Calculated properties

Crystal, Space group, Method, Result, experimental value
Zn5Al, Cmmm, r²SCAN, maximum ρλ over the transport axes 6.89 ×10⁻¹⁶ Ω m², -
beta-Mg3As2, P-3m1, HSE, calculated direct gap Eg^dir 1.73 eV; bandgap calculated with spin–orbit coupling (SOC) 1.51 eV, "Mg3As2 (cubic, Ia-3): band gap = 2.6 eV"
Al2CaO6Si, "P1, triclinic", r²SCAN, stiffness coefficient c45 3.1 GPa; stiffness coefficient c46 22.9 GPa; stiffness coefficient c56 -6.9 GPa, -
Ge3HoNi, "Cmmm, orthorhombic", r²SCAN, 5d-projected local density of states at the Fermi level per eV per holmium atom 0.41; 3d-projected local density of states at the Fermi level per eV per nickel atom 0.28; 4s-projected local density of states at the Fermi level per eV per germanium atom 0.022; 4p-projected local density of states at the Fermi level per eV per germanium atom 0.14, -